Computed values

Task: estimate the PET-MAD, on structures that it relaxed and DFT didn't result for a rhombohedral MgW₆O₁₂(112̄0) slab (R3̄, No. 148) (remark: on (11−20), with the saddle 0.36 eV below the gas).
Answer: dissociative adsorption barrier of gas-phase H₂ (MLIP, on MLIP-relaxed structures) 0.00 eV

Task: estimate the PET-MAD, on structures that it relaxed and DFT didn't result for a hexagonal CaNb₃O₆(0001) slab (P6₃22, No. 182) (remark: on (0001), next to Ca and O).
Answer: dissociative adsorption barrier of gas-phase H₂ (MLIP, on MLIP-relaxed structures) 0.30 eV, H₂ dissociation barrier from the adsorbed state, with energies and relaxed structures from a machine-learned interatomic potential 0.59 eV, transition-state energy for H₂ dissociation (MLIP energies and geometries) 0.30 eV and co-adsorption energy of neighbouring H₂ fragments from a machine-learning interatomic potential at its own optimised geometries 0.26 eV

Q: What does PET-MAD, on structures that it relaxed and DFT didn't give for a fluorite-type NiSi₂(111) slab (remark: on (111), next to Si)?
A: The dissociative adsorption barrier of gas-phase H₂ (MLIP, on MLIP-relaxed structures) is 0.81 eV, the transition-state energy for H₂ dissociation (MLIP energies and geometries) is 0.81 eV and the co-adsorption energy of neighbouring H₂ fragments from a machine-learning interatomic potential at its own optimised geometries is -0.80 eV.

Q: What does PET-MAD, on structures that it relaxed and DFT didn't give for a tetragonal ZnMn₃Sc₈O₁₆(001) slab (P4̄m2, No. 115) (remark: on (001), next to Mn, O and Sc)?
A: The dissociative adsorption barrier of gas-phase H₂ (MLIP, on MLIP-relaxed structures) is 1.20 eV, the H₂ dissociation barrier from the adsorbed state, with energies and relaxed structures from a machine-learned interatomic potential is 1.27 eV and the transition-state energy for H₂ dissociation (MLIP energies and geometries) is 1.20 eV.

Task: estimate the PET-MAD, on structures that it relaxed and DFT didn't result for a tetragonal Zn₄NiS₅(210) slab (I4̄, No. 82) (remark: on (210), next to Ni).
Answer: dissociative adsorption barrier of gas-phase H₂ (MLIP, on MLIP-relaxed structures) 0.76 eV, transition-state energy for H₂ dissociation (MLIP energies and geometries) 0.76 eV and co-adsorption energy of neighbouring H₂ fragments from a machine-learning interatomic potential at its own optimised geometries 0.68 eV